Calculated properties

r²SCAN run on single N atom inserted into amorphous W4N, in one cell, at the most stable site, with nearby atoms W 2.03, W 2.04, W 2.05, W 2.05, W 2.16 Å away (remark: a learned potential made the glass) finished: q_Bader(N) = -1.55 e, partial atomic volume Ω_N (rough estimate) = 3.1 Å3, largest shift in a host atom's position (one tungsten atom) = 0.29 Å
r²SCAN on r²SCAN+rVV10 geometries run on H-covered Ge(100)-p(2×1) with all dimers doubly occupied (one H per dimer Ge), N atom (in F2N; bonded to 2 F, and to Ge of the surface) of reacted NF3 (split into F2N (on Ge) and F (on Ge)), coverage 0.78 per nm² (remark: other products may be lower; less sure, as electrons probably drifted into a level that the hole pulls down) finished: QTAIM charge of N in the presence of the core hole, including the hole's charge = 0.09 e, increase in the adsorbate's Bader electron population with the core hole (an overestimate of the charge transfer) = 0.53
r²SCAN on r²SCAN+rVV10 geometries run on clean AlN(10-10), N atom (bonded to 2 C and Hf) of intact adsorbed Hf(NMe2)4, coverage 0.59 per nm² (remark: partly dissociated, with a bond stretched by over 18%) finished: ground-state Bader charge of N = -1.28 e, QTAIM charge of N in the presence of the core hole, including the hole's charge = -1.20 e, increase in the adsorbate's Bader electron population with the core hole (an overestimate of the charge transfer) = 0.26
r²SCAN on r²SCAN+rVV10 geometries run on clean β-Si3N4(10-10) surface, surface N atom (bonded to 2 Si, and to In of the adsorbate; level with the adsorbate-free surface's top heavy atom; one of 2 alike) beside reacted InMe3 (split into CH3In (on N) and 2 × CH3 (on Si)), coverage 0.76 per nm² (remark: other products may be lower) finished: ground-state Bader charge of N = -2.09 e, QTAIM charge of N in the presence of the core hole, including the hole's charge = -1.61 e
r²SCAN run on TiRu (space group Pm-3m), N_i center, most stable site, N next to 2 Ru and 4 Ti finished: N Bader charge = -1.53 e, Bader atomic volume of nitrogen = 8.8 Å3
r²SCAN on r²SCAN+rVV10 geometries run on Si(100)-(2×1), with one OH and one H on each dimer, and every OH on the same side of the row, N atom (in C12H31MoN4; bonded to H, 2 C and Mo; donating an H bond to O) of reacted Mo(NtBu)2(NMe2)2 (turned into C12H31MoN4 (with H from the slab, on O)), coverage 0.42 per nm² (remark: the surface is metastable, as it has a lower form; other products may be lower) finished: ground-state Bader charge of N = -1.15 e, QTAIM charge of N in the presence of the core hole, including the hole's charge = -1.22 e, increase in the adsorbate's Bader electron population with the core hole (an overestimate of the charge transfer) = 0.12
r²SCAN on r²SCAN+rVV10 geometries run on amine-functionalized monoclinic HfO2(001) bearing 3.8 bridging NH2 and 3.8 bridging OH groups per square nanometer, surface N atom (bonded to 2 H, and to W of the adsorbate; 3.4 Å above the adsorbate-free surface's top heavy atom) beside reacted WF6 (split into F5H2NW (with NH2 from the slab, on Hf and O) and F (on Hf)), coverage 0.95 per nm² (remark: the surface is metastable, as it has a lower form; other products may be lower; less sure, as electrons probably drifted into a level that the hole pulls down) finished: QTAIM charge of N in the presence of the core hole, including the hole's charge = -1.25 e
r²SCAN on r²SCAN+rVV10 geometries run on bare Mo(110) slab, N atom (in C8H21N2Si; bonded to H, C and Si, and to Mo of the surface; one of 2 alike) of reacted SiH2(NHtBu)2 (split into C8H21N2Si (on Mo) and H (on Mo)), coverage 0.65 per nm² (remark: other products may be lower) finished: ground-state Bader charge of N = -1.50 e, QTAIM charge of N in the presence of the core hole, including the hole's charge = -1.38 e, increase in the adsorbate's Bader electron population with the core hole (an overestimate of the charge transfer) = 0.66, CLS_max − CLS_min for N 1s over like atoms (initial state) = 0.06 eV
r²SCAN on r²SCAN+rVV10 geometries run on bare Ni(111) slab, N atom (in H3N2; bonded to 2 H and N, and to Ni of the surface) of the adsorbed product of the step N2H4 → NHNH2* + H* (N2H4 dissociates at a bond to H), coverage 1.20 per nm² (remark: the product may have lower forms) finished: ground-state Bader charge of N = -0.82 e, QTAIM charge of N in the presence of the core hole, including the hole's charge = -0.97 e, increase in the adsorbate's Bader electron population with the core hole (an overestimate of the charge transfer) = 0.59
r²SCAN on r²SCAN+rVV10 geometries run on GaN(10-10), with one NH2 on each top Ga and one H on each top N, surface N atom (bonded to 3 H and Ga; donating an H bond to Br, donating an H bond to N; 0.1 Å above the adsorbate-free surface's top heavy atom) beside reacted HBr (split into Br (with no bond to the surface) and H (on N)), coverage 1.01 per nm² (remark: other products may be lower) finished: ground-state Bader charge of N = -1.38 e, QTAIM charge of N in the presence of the core hole, including the hole's charge = -1.34 e
r²SCAN run on h-BN (space group P63/mmc), Mg on B's site next to interstitial H, at the measured lattice, charge 0 finished: QTAIM charge of a single N atom 3.5 Å away from the defect centre = -2.22 e, QTAIM charge of a single B atom 3.5 Å away from the defect centre = 2.20 e, ⟨q_Bader⟩ over 2 B atoms at 3.7 Å from the defect centre = 2.21 e
r²SCAN on r²SCAN+rVV10 geometries run on hydrogen-passivated Si0.5Ge0.5(100)-2×1 surface (one H on each dimer atom), N atom (in C4H12NSi; bonded to 2 C and Si) of the adsorbed product of the step Si-H* + SiH2(NEt2)2 → Si-SiH2(NEt2)* + HNEt2, coverage 0.82 per nm² (remark: one random arrangement of the alloy; the product may have lower forms) finished: ground-state Bader charge of N = -1.56 e, QTAIM charge of N in the presence of the core hole, including the hole's charge = -1.35 e, increase in the adsorbate's Bader electron population with the core hole (an overestimate of the charge transfer) = 0.64